| compound | functional | shortest Te-C distance (centre to ligand) [Å] | longest Te-C distance (centre to ligand) [Å] | intrinsic atomic orbital charge on the central Te [e] | Bader charge on the central Te [e] |
|---|---|---|---|---|---|
| gaseous TeMe(vinyl) | PBE0-D3(BJ) | 2.083 | 2.128 | 0.36 | 0.52 |